The (0 0 1) facet of C49-titanium disilicide (3.6 Å thick film) was studied in PBEsol, where its E_vac − EF equals 4.15 eV. In the lab, TiSi2 (Fddd) shows a work function of 3.95 eV.
The (11-20) facet of rhombohedral ordered SnSe0.5Te0.5 (R-3m) (6.6 Å thick film) was studied in PBE, where its E_vac − EF equals 4.33 eV.
Within PBEsol, the (0001) facet of trigonal Ag2 In3 (P-3m1) (17.5 Å thick film) is found to have an E_vac − EF of 4.29 eV.
Within PBEsol, the (1 1 0) facet of orthorhombic Al1 Cu1 Ti2 (Pmmm) (9.2 Å thick film) is found to have an E_vac − EF of 4.38 eV.